DFT results

At the HSE06 level, O6 Pt1 Sb1 Sr1 (space group P312) shows a theoretical bandgap of 0.64 eV.